DFT results

When a 2D form of BiSb3Se4Te2 in Pm (thickness of 2 layers) is calculated with HSE06@PBE, the electron affinity is 4.53 eV.

We ran DFT-r2SCAN on a (11-20)-oriented surface of InBAsBi in R3m (4.1 Å slab) and found that its electron affinity is 3.97 eV.

When a (100)-oriented surface of Ga2AlPAs2 in I-4m2 (7.9 Å slab) is calculated with PBE+D3, the electron affinity is 4.12 eV.

We ran DFT-PBEsol on a 2D form of BiInS3 (remark: doubtful) and found that its electron affinity is 4.78 eV.